{"formula": "Ba3Pt2Sn4", "sg": "C2/m", "xc": "r²SCAN", "electron occupation of the 5p subshell per tin atom": 3.2, "band center ε_5p − EF of occupied Sn states [eV]": -2.16}
{"formula": "Bi2O2(BO3)", "sg": "Cmc21", "xc": "r²SCAN", "electron occupation of the 2p subshell per oxygen atom": 4.9, "band center ε_2p − EF of occupied O states [eV]": -3.07}
{"formula": "Tl4Mg3MnF12", "sg": "Im-3m", "xc": "r²SCAN+U", "electron occupation of the 6s subshell per thallium atom": 1.9, "centroid of the occupied Tl 6s PDOS (E_VBM = 0) [eV]": -2.35, "electron occupation of the 6p subshell per thallium atom": 0.5, "centroid of the occupied Tl 6p PDOS (E_VBM = 0) [eV]": -3.94, "electron occupation of the 3d subshell per manganese atom": 5.1, "centroid of the occupied Mn 3d PDOS (E_VBM = 0) [eV]": -1.47}
{"formula": "Pd2PtAgAu4", "sg": "P4/mmm", "xc": "r²SCAN", "electron occupation of the 4d subshell per palladium atom": 9.4, "band center ε_4d − EF of occupied Pd states [eV]": -2.11, "electron occupation of the 5d subshell per platinum atom": 9.2, "band center ε_5d − EF of occupied Pt states [eV]": -2.31, "electron occupation of the 4d subshell per silver atom": 9.9, "band center ε_4d − EF of occupied Ag states [eV]": -4.30}